{"formula": "amorphous InGaZnO4 of low density (4.75 g/cm³)", "case": "O atom (neighbours Ga at 2.03 Å (which has 5 O), In at 2.09 Å (5 O), In at 2.16 Å (4 O), Zn at 2.21 Å (4 O)), defect-free, quenched sample 1, 1 eV broadening, energy scale calibrated to ZnO's measured peak", "xc": "LAK with a full core hole on r²SCAN geometries", "remark": "such values missed their lab check; a learned potential made the glass", "oxygen K-edge XAS onset (0.25 Mb cross-section threshold) [eV]": 531.77, "intensity-weighted mean energy of the O K-edge absorption (528–548 eV) [eV]": 538.31, "oxygen K-edge absorption peak energy (1st of 3 peaks) [eV]": 533.5, "O K-edge photoabsorption peak location (no. 2 of 3) [eV]": 536.1, "O K-edge XANES peak position (peak 3 of 3) [eV]": 538.0}
{"formula": "an isolated pair of neutral Fe and Cu atoms", "case": "lowest electronic state found, classical scattering by the repulsive part of the potential, by centre-of-mass energy", "xc": "scalar-relativistic CCSD(T)", "remark": "not checked against measurements; less sure, as one determinant describes the pair poorly", "momentum-transfer cross section at 100 eV [Å²]": 3.29, "momentum-transfer cross section at 300 eV [Å²]": 2.01, "momentum-transfer cross section at 1000 eV [Å²]": 1.07, "momentum-transfer cross section at 3000 eV [Å²]": 0.566}
{"formula": "LaAlO3 (perovskite)", "case": "(111) layer biaxially strained by -2%, C2/m space group", "xc": "DD-PBE0 on r²SCAN+rVV10 geometries", "remark": "not checked against measurements; its symmetry isn't settled", "theoretical electronic band gap [eV]": 5.51}
{"formula": "reaction Ru(cymene)(chd)* → Ru(cyclo[C(CH(CH3)2)CHCHC(CH2)CHCH])(chd)* + H* on Ru(0001) precovered with 5.0 H per nm²", "case": "1.59 nm² cell, chd: 1,3-cyclohexadiene, cymene: p-cymene", "xc": "RPBE//rev-vdW-DF2", "remark": "the search may have missed a lower arrangement of the layer; the reactant is unbound in this method, so this means little", "energy barrier for the surface reaction from the adsorbed initial state [eV]": 0.40}
{"formula": "amorphous Al2O3 surface bearing 7.2 OH groups per nm²", "case": "reaction O-H* + AlMe2(OiPr) → O-AlMe(OiPr)* + CH4 (AlMe2(OiPr) = isopropoxodimethylaluminium) at a full inhibitor layer of (dimethylamino)trimethylsilane (bound by SiMe3(NMe2) + H* → SiC3H9* + C2H7N; 2.7 per nm²), 1.11 nm² slab cell, gas phase at 10 Pa", "xc": "transition-state theory on optB88-vdW//r²SCAN+rVV10", "remark": "not checked against measurements; one patch of a glass that a learned potential made; the slab has a lower form; with estimated vibrations", "decadic logarithm of the rate coefficient in s⁻¹ for reaction out of the adsorbed state at 250 °C": 1.5}
{"formula": "In-Ga-Zn oxide (amorphous, 3:1:2 metal atomic ratio)", "case": "H atom (of a hydroxyl; nearest O at 0.970 and 2.21 Å; its O has In at 2.15 Å (which has 6 O), In at 2.17 Å (6 O), Zn at 2.25 Å (5 O)) at interstitial H (charge -1; as a hydroxyl; nearest metals In at 2.6 Å, In at 2.6 Å, Ga at 2.7 Å, Zn at 2.8 Å and In at 3.1 Å)", "xc": "HSE06 on r²SCAN geometries", "remark": "such values missed their lab check, which had only other elements; a learned potential made the glass; it may ionize in a larger cell; metals trap two of the electrons, and in HSE06 such forms are almost never as stable as charge +1", "²H quadrupole coupling constant C_Q [MHz]": 0.284, "EFG asymmetry parameter η": 0.05}
{"formula": "isolated neutral Al–Ti atom pair", "case": "ΔE = E_pair − ΣE_atom, lowest electronic state identified", "xc": "scalar-relativistic PBE0", "remark": "not checked against measurements", "two-body interaction energy at 0.45 Å separation [eV]": 867.1, "two-body interaction energy at 0.5 Å separation [eV]": 639.1, "two-body interaction energy at 0.6 Å separation [eV]": 375.7, "two-body interaction energy at 0.7 Å separation [eV]": 241.8, "two-body interaction energy at 0.8 Å separation [eV]": 164.4, "two-body interaction energy at 0.9 Å separation [eV]": 108.6}
{"formula": "amorphous Si3N4 surface with 4.3 NH2 nm⁻² and 4.3 NH nm⁻²", "case": "reaction [C4H7O2]* + MoCl5 → Cl* + [C4H7O2]MoCl4 at a full inhibitor layer of butanoic acid (bound by nPrCOOH + NH2* → C4H7O2* + NH3; 4.3 per nm²), less one molecule per cell,, 1.16 nm² slab cell, gas phase at 10 Pa", "xc": "transition-state theory on r²SCAN+rVV10", "remark": "not checked against measurements; an unconfirmed saddle; its edge-sharing tetrahedra may be unusually reactive; one patch of a glass that a learned potential made; the slab has a lower form; with estimated vibrations", "log10 of the prefactor of the reaction from the adsorbed state in s⁻¹ at 400 °C": 13.2, "decadic logarithm of the rate coefficient in s⁻¹ for reaction out of the adsorbed state at 400 °C": -3.3}
{"formula": "electron-induced loss of a singly charged oxygen cation from gas-phase SO2(OH) leaving neutral SO(OH) and 2 free electrons", "xc": "ωB97M-V//ωB97X-D3(BJ)", "remark": "not checked against measurements", "thermodynamic threshold (T = 0 K) [eV]": 17.50}
{"formula": "dangling bond of Si3≡Si• type near the Si(001)/Al2O3 interface", "case": "0.5 Å into the Si from interface 2, the lower (001) face of Si against Al2O3, total charge +1, reaction: Si-H + H on an anion → bare Si + H2", "xc": "HSE06", "remark": "one path at one site in one model; this method missed its lab check", "initial-state energy relative to the isolated neutral dangling bond, gas-phase H2 and a hole at the Si valence-band maximum [eV]": -1.81, "transition-state energy relative to the isolated neutral dangling bond, gas-phase H2 and a hole at the Si valence-band maximum [eV]": 0.18, "relative energy of the final state (zero = isolated neutral dangling bond + H2 gas + hole at E_V of Si) [eV]": -0.09}
{"formula": "reaction Al(EtCp)I* → Al(EtCp)* + I* on Al/Ir-terminated IrAl(110)", "xc": "harmonic transition-state theory on r²SCAN+rVV10//rev-vdW-DF2", "remark": "the same calculation in rev-vdW-DF2 missed its lab check on barriers; the barrier may be far too high, as the path may not begin at the reactant's lowest pose; no saddle, as the path falls straight to the products", "log10 of the forward rate constant in s⁻¹ at 200 °C": 6.7, "log10 of the forward rate constant in s⁻¹ at 300 °C": 8.0, "log10 of the forward rate constant in s⁻¹ at 400 °C": 9.0, "base-10 logarithm of the per-site reverse rate constant in s⁻¹ at 300 °C and unit coverages": 5.8}
{"formula": "bare Cu(111) surface", "case": "diethyl disulfide adsorbed, in-plane cell area 0.88 nm²", "xc": "RPBE//r²SCAN+rVV10", "remark": "not checked against measurements; crowded by its periodic images", "ΔE_ads for the molecularly adsorbed state (negative = stable) [eV]": 0.29}
{"formula": "gaseous Ti(MeCp)F2", "case": "name: difluoro(methylcyclopentadienyl)titanium", "xc": "ωB97M-V//ωB97X-D3(BJ)", "remark": "not checked against measurements; a ground state's spin is unsure", "AEA [eV]": 0.58}
{"formula": "AlN(10-10), with one NH2 on each top Al and one H on each top N", "case": "band of the rock of CH2 bonded to C and N (mixed with the rock of CH3 bonded to C; the lower in wavenumber of 2 such; one mode per cell) at the reacting site after the step N-H* + Hf(NEtMe)4 → N-Hf(NEtMe)3* + HNEtMe, 0.9 nm² cell", "xc": "rev-vdW-DF2", "remark": "the product may have lower forms", "harmonic frequency [cm^-1]": 787}
{"formula": "thermal NiSi ALD with the precursor [Ni(acac)2] pulsed before the co-reactant SiH3Cl on the mixed Ni–Si termination of NiSi(111)", "case": "doses: 10 Pa for 2 s then 100 Pa for 10 s, with 5 s purges, acac: acetylacetonate", "xc": "a mean-field microkinetic model on r²SCAN+rVV10//rev-vdW-DF2 (worse than guessing on published processes)", "remark": "this model missed its lab check; growth from the precursor alone may be false; the model has no sink for the precursor's carbon, so any that stays limits growth; some by-products' volatility is assumed; saturation is unsure, as dense layers rebuild the surface; no growth of NiSi, with solid SiC favoured; that may be false, as this functional puts deposition too far uphill", "net number of Ni atoms deposited per unit area per cycle at 400 °C [atoms/nm²]": 0.00, "net number of Si atoms deposited per unit area per cycle at 400 °C [atoms/nm²]": 0.00}
{"formula": "isolated neutral Na–Zn atom pair", "case": "lowest-energy electronic solution found, head-on encounter, energy as E_CM", "xc": "scalar-relativistic r²SCAN", "remark": "not checked against measurements", "distance of closest approach at 1000 eV [Å]": 0.4325, "distance of closest approach at 3000 eV [Å]": 0.2851}
{"formula": "bare W(110) surface", "case": "reaction Mo(CO)6 → Mo(CO)5* + CO* at a full inhibitor layer of octylphosphonic acid (bound by OctPO3H2 → PC8H18O3* + ½ H2; 5.4 per nm²), less one molecule per cell,, in-plane cell area 1.48 nm²", "xc": "optB88-vdW//r²SCAN+rVV10", "remark": "not checked against measurements; the inhibitors move aside, over an unknown barrier; the reference layer relaxed to a lower form; the top may be a constrained point on the way into the layer", "apparent activation energy relative to the separated reactants [eV]": 3.54, "shift of the transition-state energy by the inhibitor, inhibited less uninhibited surface, each at its best site [eV]": 8.04}
{"formula": "gaseous MgH(NHMe)", "case": "name: hydrido(methylamido)magnesium", "xc": "ωB97M-V//ωB97X-D3(BJ)", "Mg(3s) character of the attached electron's orbital at the anion's equilibrium geometry [%]": 40, "H(1s) character of the attached electron's orbital at the anion's equilibrium geometry [%]": 13, "share of the attached electron's orbital in the relaxed anion not accounted for by the isolated atoms' occupied shells [%]": 43, "root-mean-square (RMS) radius of the orbital occupied by the extra electron in the geometry-optimized anion [Å]": 2.8}
{"formula": "pristine Ir(111)", "case": "P atom (in PH2; bonded to 2 H, and to 2 Ir of the surface) of reacted PH3 (split into PH2 (on Ir) and H (on Ir)), areal coverage of 0.98 per square nanometer", "xc": "r²SCAN+rVV10", "remark": "other products may be lower", "bond length d(P-H) [Å]": 1.41, "d_min(P_ads–Ir_surf) [Å]": 2.25, "d_max(P–Ir) to the surface [Å]": 2.27, "vertical position with respect to the top non-H surface atom prior to adsorption [Å]": 1.9}
{"formula": "hydroxylated α-quartz SiO2(0001) (9.7 geminal silanols/nm²) after adsorption of 4.2 HF/nm²", "case": "removal of one surface atom as SiF4(g), 1.44 nm² slab cell", "xc": "r²SCAN+rVV10", "remark": "not checked against measurements; a rebuilt layer, which a real surface needn't reach; an upper bound", "energy of removal at the most favourable site found, using surface ligands where any are needed [eV]": 3.58}
{"formula": "isolated neutral Co–Ru atom pair", "case": "lowest electronic state found, unrestricted calculation", "xc": "scalar-relativistic r²SCAN", "⟨S²⟩ value at R = 0.3 Å": 0.75, "⟨S²⟩ value at R = 0.35 Å": 3.75, "⟨S²⟩ value at R = 0.4 Å": 3.75, "⟨S²⟩ value at R = 0.45 Å": 3.76, "⟨S²⟩ value at R = 0.5 Å": 3.76, "⟨S²⟩ value at R = 0.6 Å": 3.79}
{"formula": "gaseous HfH2F2⁻", "case": "doublet, anion of: difluorodihydridohafnium", "xc": "ωB97X-D3(BJ)", "Hf(center)–H(ligand) distance [Å]": 1.925, "Hf(center)–F(ligand) distance [Å]": 1.970, "angle F-Hf-F [°]": 131, "angle F-Hf-H [°]": 99, "angle H-Hf-H [°]": 136}
{"formula": "single Ag atom on freestanding monolayer 1H-TaS2 with an O_S substitutional defect in the upper face", "xc": "r²SCAN+rVV10 on rev-vdW-DF2 geometries", "remark": "this method missed its lab check; noisy, as this method makes the sheet falsely magnetic", "binding strength at the deepest site, measured from the isolated atom (positive if bound) [eV]": 2.27, "energy at the penetration transition state, referenced to the free atom [eV]": 1.81, "relative energy of the deepest site (zero: adatom on pristine sheet) [eV]": -0.20, "relative energy of the pass-through transition state (zero: adatom on pristine sheet) [eV]": 3.88}
{"formula": "intermediate in the aqueous cleavage of the Si-C bond of SiF3-CH3 (a cluster model of a low-k organosilicate) by OH⁻", "case": "1 further explicit water, etchant at 1 mol/L, associative path; at this point: adduct", "xc": "ωB97M-V/SMD//B3LYP-D4", "WBI(Si–C_leaving)": 0.76, "charge of the central Si in Knizia's intrinsic atomic orbital scheme [e]": 1.92, "IAO partial charge of the leaving carbon atom [e]": -0.94, "Si–O Wiberg index for the newly created bond": 0.68}